Formula, Symmetry, Method, Net moment [μB per atom]
ScNiSi, "Pnma, No. 62", r²SCAN+rVV10, 0.00
NiAs-type PtPb, -, r²SCAN+rVV10, 0.00
Sr6O3N2, "C2/m, No. 12", DFT (PBE), 0.00
NaCl-type LaAs, -, hybrid DFT (HSE06), 0.00
AcOsN2, "P4/mmm, No. 123", DFT (PBEsol), 0.00
BaCuS4, "P4/m, No. 83", r²SCAN+rVV10, 0.00
In4Te7Cl2, "P2/m, No. 10", r²SCAN+rVV10, 0.00
HfCo2B2, "I4/mmm, No. 139", DFT (r2SCAN), 0.00